PBEsol + non-self-consistent spin-orbit coupling on rescaled r²SCAN geometries gives a freestanding (111) thin film (t = 0.66 nm) of rhodium (Fm-3m) (3-atomic-layer-thick film) a Fermi-level DOS per atom of 1.54 states/(eV atom).

r2SCAN predicts that a freestanding (111) thin film (t = 1.07 nm) of nickel monoaluminide (Pm-3m) (13-atomic-layer slab with two Al-terminated surfaces) has a Fermi-level DOS per atom of 0.250 states/(eV atom).

PBEsol on rescaled r²SCAN geometries predicts that an isolated [110] nanowire with a diameter of 1.52 nm, made of rhodium aluminide (Pm-3m) (58 atoms per unit cell, composition Al₂₉Rh₂₉) (remark: its moments gain little, and may vanish with more k-points) has a Fermi-level DOS per atom of 0.438 states/(eV atom).

RPBE on rescaled r²SCAN geometries gives a freestanding (0001) thin film (t = 0.43 nm) of ruthenium (P6₃/mmc) (2-atomic-layer-thick film) a Fermi-level DOS per atom of 1.16 states/(eV atom).

RPBE on rescaled r²SCAN geometries predicts that a free-standing 0.62 nm diameter [100] nanowire of Mo (Im-3m) (6 atoms per repeat) has a Fermi-level DOS per atom of 0.947 states/(eV atom).

r2SCAN gives an isolated [110] nanowire with a diameter of 1.2 nm, made of PtAl (P2₁3) (54 atoms per unit cell, composition Al₂₇Pt₂₇) a Fermi-level DOS per atom of 0.366 states/(eV atom).

RPBE on rescaled r²SCAN geometries predicts that an isolated [110] nanowire with a diameter of 1.28 nm, made of tungsten (Im-3m) (36 atoms/cell) has a Fermi-level DOS per atom of 0.868 states/(eV atom).

PBEsol on rescaled r²SCAN geometries predicts that a freestanding (001) thin film (t = 0.64 nm) of titanium trialuminide (I4/mmm) (D022 structure, 3 atomic layers, both faces Al-terminated) has a Fermi-level DOS per atom of 0.586 states/(eV atom).